Computed values

Compound & Theory & Energy at the lower step edge relative to the terrace [eV] \\
\hline
single Pt adatom at a close-packed step on the Ni(100) surface & r2SCAN+rVV10 & -0.416 \\
Au/Ag(111) (single adatom, B step, triangular microfacet) & RPBE & -0.353 \\